compound, theory, remark, energy relative to the free atom (at the transition state for passing through) [eV], energy relative to an adatom on the pristine sheet (at the transition state for passing through) [eV]
one Hf atom on free-standing monolayer 1H-MoTe2 with O in place of one Te of the upper face, RPBE on r2SCAN+rVV10 geometries, the same calculation in r2SCAN+rVV10 missed its lab check; the top is a crossing of two electronic states; the atom pulls one of the sheet's from its place, -1.18, 0.12
"one Re atom on suspended single-layer 1T-TiS2 with a closest-spaced pair of V_S, one per face", rev-vdW-DF2 on r2SCAN+rVV10 geometries, the same calculation in r2SCAN+rVV10 missed its lab check; includes a lasting relaxation of the sheet; the empty opening is metastable, -4.43, 0.85